First-principles data

Within SevenNet-0 (machine-learned potential), orthorhombic HfZr₂AlC₄ (#47) is found to have a formation enthalpy of -0.5 eV per atom.
rhombohedral GeSb₂SeTe₃ (#160) was studied in rev-vdW-DF2 (remark: doubtful: the gap is so narrow that the bands may be inverted), where its m_h* (harmonic average over directions) equals 0.109 m_0.
A two-dimensional (2D) nanosheet of orthorhombic SnO (#57) (1L) was studied in vdW-DF-cx, where its cleaving energy equals 0.5 J/m^2.
Hg substituting for Sc (6-fold site) in ScGaO3 (Cm) (1 in 6) was studied in DFT (r2SCAN), where its lattice parameter a equals 11.92 Å, its unit-cell edge length b equals 3.120 Å, its length of lattice vector c equals 6.506 Å, its average distance from the dopant site to its 6 nearest neighbors equals 2.319 Å and its ΔV/V (per-atom volumes) equals 2.654 %.
BiSbSTe2 (R3m) was studied in PET-OMat-S+D3(BJ) (machine-learned potential), where its mean atomic volume equals 30 Å3/atom.
Within DFT (PBEsol), rhombohedral ZrWC₂ (#166) is found to have a lattice parameter a of 3.170 Å and a length of lattice vector c of 15.57 Å.
The (112̄0) surface plane of rhombohedral Ag (#166) (4.3 Å thick film) was studied in DFT (LDA), where its work function Φ equals 4.6 eV. In the lab, Ag (phase not stated) shows a work function of 4.26 eV (relatively uncertain value, photoemission).
The (110) surface plane of beta1-NiZn (#123) (11.3 Å thick film) was studied in DFT (PBE) (remark: doubtful: it includes the strain energy of another functional's geometry), where its surface energy σ equals 1.6 J/m^2.
Within DFT (PBEsol), the (010) surface of Cu2SnS3 (Cc) (11.4 Å film) is found to have an average nearest-neighbour interatomic distance of 2.282 Å, an extent of the slab's atomic coordinates along the surface normal of 9.879 Å and a minimum nearest-neighbour distance of 2.199 Å.
monoclinic SnGe₄ (#12) was studied in DFT (PBE), where its electronic density of states near the Fermi level (within about 0.4 eV) equals 0.076 states/eV per atom.
The (001) surface plane of monoclinic FeMoSi₂ (#4) (4.7 Å thick film) was studied in DFT (r2SCAN), where its total magnetic moment per atom equals 0.8 μB/atom.
Within MEAM (force field), trigonal TiNi₂Al₃ (#164) is found to have a mean atomic volume of 14 Å3/atom.
orthorhombic TiW (#65) was studied in DFT (PBEsol), where its mean atomic volume equals 16 Å3/atom.
Within DFT (PBE), the (101) surface of L10 NiFe (P4/mmm) (4.1 Å film) is found to have an average nearest-neighbour interatomic distance of 2.422 Å, an extent of the slab's atomic coordinates along the surface normal of 2.026 Å and a minimum nearest-neighbour distance of 2.413 Å.
The (001) surface of Ti3Sn (Cmcm) (4.7 Å film) was studied in PET-MAD-S 1.6 (machine-learned potential), where its surface energy σ equals 1.7 J/m^2.
Ga3Al2P2As3 (Imm2) was studied in HSE06@PBE, where its calculated band gap E_g equals 2.0 eV.